Mg₂TeSe in P-4m2 by OFR2 → mixing energy relative to MgTe and MgSe in the F-43m structure 19.30 meV/atom